Simulation summary

When Cl substituting for Te (6-fold site) in Bi3Te2S (P-3m1) (1 in 12) is calculated with GAM (remark: doubtful), the total spin moment per cell is 0.326 μ_B and the highest spin moment of any atom is 0.031 μ_B.

When Ag substituting for Mn (next to 4 Co and 4 Mn) in Mn2CoAl (F-43m) (1 in 16) is calculated with r²SCAN+rVV10 (remark: doubtful: the moment doesn't fit the electron count, so bands are partly filled on this k-mesh), the total spin moment per cell is 58.6 μ_B and the highest spin moment of any atom is 3.587 μ_B.

We ran M08-HX on neutral interstitial Ag (Ag_i) in LiCa2AgCl6 (R3, No. 146) (30-atom simulation cell) (remark: doubtful) and found that its total spin moment per cell is 0.500 μ_B and its highest spin moment of any atom is 0.156 μ_B.

When a neutral V vacancy (site 2 of 3) in V3SnO8 (P2) (24-atom cell) is calculated with DFT-HSE06, the total spin moment per cell is 1 μ_B and the highest spin moment of any atom is 0.845 μ_B.

When a neutral Cl monovacancy (V_Cl) (site 2 of 2) in K2TlCl3 (Immm, No. 71) (30-atom simulation cell) is calculated with DFT-r2SCAN, the total spin moment per cell is 1 μ_B and the highest spin moment of any atom is 0.144 μ_B.

When C replacing O (C_O) in double perovskite MgLa2GeO6 (with 16.7% carbon) is calculated with DFT (LDA), the total spin moment per cell is 1.999 μ_B and the highest spin moment of any atom is 0.734 μ_B.

We ran r²SCAN+rVV10 on Fe substituting for Mn in H2MnSeO5 (C2/c) (1 in 4) (remark: not the ground state) and found that its total spin moment per cell is 19 μ_B and its highest spin moment of any atom is 4.362 μ_B.

When Co substituting for Pt in HfZr2Pt4Sb4 (Fmm2) (1 in 12) is calculated with DFT-r2SCAN (remark: doubtful), the total spin moment per cell is 0.291 μ_B and the highest spin moment of any atom is 0.242 μ_B.

We ran DFT-PBEsol on Li replacing Al (Li_Al) in chalcopyrite AgAlSe2 (1-in-8 replacement) (remark: doubtful) and found that its total spin moment per cell is 0.141 μ_B and its highest spin moment of any atom is 0.011 μ_B.

When neutral interstitial H (H_i) in Cs2PdH4 (P42/mnm, No. 136) (28-atom simulation cell) is calculated with PBEsol+SOC, the total spin moment per cell is 0.998 μ_B, the highest spin moment of any atom is 0.312 μ_B and the maximum absolute site-resolved orbital moment m_orb is 0.001 μ_B.

When Li replacing Ni (Li_Ni) in cubic RbNiF3 (1-in-6 replacement) is calculated with r²SCAN+rVV10 (remark: doubtful: the moment doesn't fit the electron count, so bands are partly filled on this k-mesh), the total spin moment per cell is 2.825 μ_B and the highest spin moment of any atom is 2.041 μ_B.

When Re replacing Ta (Re_Ta) in wolframite InTaO4 (P2/c, No. 13) (1-in-4 replacement) is calculated with DFT-PBEsol, the total spin moment per cell is 2 μ_B and the highest spin moment of any atom is 0.927 μ_B.